{"formula": "skutterudite cobalt triarsenide", "sg": "Im-3, No. 204", "xc": "BLYP", "a [angstrom]": 8.446, "experimental value": "a = 8.204 Å (skutterudite, 298 K)"}